r2SCAN predicts that a N_Si-V_Si pair in diamond cubic Si (Fd-3m) (charge state 0, Cs symmetry) has a mean distance from N to 3 Si neighbours (for the defect's N, 64-site cell, one k-point) of 1.841 Å and a net spin moment of 1 μB.